First-principles data

Crystal; Symmetry; Theory; Lightest principal electron mass [m_0]; m*_e along the heaviest axis [m_0]; Splitting between the lowest and next conduction bands at the conduction band minimum [eV]; Minimum energy separation to the next conduction band for states near the CBM [eV]; Energy separation between the CBM and the opposite-spin conduction band edge [eV]; Smallest principal effective mass of holes [m_0]
TeO3; R32; r²SCAN+rVV10; 0.33; 0.47; 1.23; 0.87; 0.00; 6.09